DFT results

compound & space group & case & theory & remark & result \\
\hline
LiCuAg$_2$Cl$_4$ & #121 & - & HSE & - & volume per atom 23.7 Å³ per atom \\
(110)-oriented Nb$_2$WMo surface & #216 & 6.8 Å film & r²SCAN & - & WF 4.65 eV \\
Pt4In & Imma & (001) surface, 20.8 Å film & HISS & - & WF 4.54 eV \\
MnFe2Al & I4/mmm & Mg substituting for Mn, 1 in 8 & N12 & doubtful: the moment doesn't fit the electron count, so bands are partly filled on this k-mesh & computed energy gap between occupied and unoccupied states 0.000 eV \\
CdZn5O6 & Pm & Al substituting for Zn (site 4 of 5), 1 in 10 & HSE & - & ΔE$_{sub}$ -2.96 eV \\
perovskite YTiO3 & Pnma & W substituting for Ti, 1 in 8 & PBE0-1/3 & doubtful: differences from other cells or methods may come from unequal k-meshes, smearings or other settings & highest spin moment of any atom 1.629 μB \\
(100)-oriented PtNi$_4$Cu$_4$ surface & #139 & 7.6 Å film & r²SCAN & - & DOS within ~0.2 eV of E$_F$ 0.664 states/eV per atom; spin polarization near E$_F$ -47.90 %; highest spin moment of any atom 0.879 μB \\
L10 VIr & P4/mmm & Ga substituting for Ir, 25% Ga & BEEF-vdW & - & DOS within ~0.4 eV of E$_F$ 0.956 states/eV per atom \\
La$_2$NiPdZn & #8 & - & HSE & - & volume per atom 21.9 Å³ per atom \\
La$_3$Sn$_4$Bi & #140 & Pb-for-Sn substitution, 1 in 16 & r²SCAN & - & ΔE$_{sub}$ 0.14 eV \\
SrPb$_2$Te$_3$ & #12 & Sn-for-Pb substitution, 1 in 10 & r²SCAN & - & ΔE$_{sub}$ 0.59 eV \\
(10$\bar{1}$0)-oriented LiTl$_2$TiCl$_6$ surface & #148 & 8.0 Å film & r²SCAN & - & magnetization M 0.10 μ_B/atom \\
(11$\bar{2}$0)-oriented ZrCuSn surface & #187 & 8.8 Å film & SCAN+rVV10 & doubtful: it includes the strain energy of another functional's geometry & specific surface energy 1.74 J/m2 \\
Hf2RuSi2 & P4/mbm & neutral Ru-on-Si antisite, 30-atom cell & HSE & - & DOS within ~0.4 eV of E$_F$ 0.303 states/eV per atom \\
(100)-oriented V$_7$Pt surface & #139 & 4.2 Å film & r2SCAN+SOC & - & DOS within ~0.2 eV of E$_F$ 1.541 states/eV per atom \\
VRhAs & - & (100)-oriented slab, about 12 Å thick, with P for the outermost As & r²SCAN & - & magnetization M 0.57 μ_B/atom \\
Ni2PtF8 & C2/m & (001) surface, 4.2 Å film & HSE & not the ground state & ionization potential (IP) 8.99 eV \\
Rb3Na2AuSb2 & R-3m & - & HSE & doubtful: it includes the strain energy of another functional's geometry & heat of formation -0.51 eV/atom \\
chalcopyrite-type CuPN$_2$ & - & Sn-for-P substitution, 1 in 10 & r²SCAN & - & computed widest gap in the density of states around E$_F$ 1.829 eV; computed energy gap between occupied and unoccupied states 0.000 eV \\
TiCo$_2$B$_4$ & #71 & neutral vacancy on the Co sublattice, 35-atom cell & r²SCAN & - & DOS within ~0.4 eV of E$_F$ 0.409 states/eV per atom \\
Cu$_3$Ga$_3$Se$_2$Te$_4$ & #5 & Ni-for-Cu substitution (site 3 of 3), 16.7% Ni & HSE & - & length of lattice vector a 35.59 Å; b 5.952 Å; c lattice constant 5.911 Å; average bond length at the dopant site (4 nearest neighbors) 2.546 Å; relative change in volume per atom -0.109 % \\
boron monoselenide & #160 & 2D sheet, 2 layers & r²SCAN & - & CBM depth below vacuum 2.96 eV \\
Zr2Ir3Ni3 & Pmmm & Cu substituting for Ni (next to 6 Ir, 2 Ni and 4 Zr), 1 in 12 & HSE & - & DOS within ~0.4 eV of E$_F$ 0.524 states/eV per atom \\
YSc4 & C2/m & neutral Sc-on-Y antisite, 30-atom cell & vdW-DF2 & - & DOS within ~0.4 eV of E$_F$ 1.897 states/eV per atom \\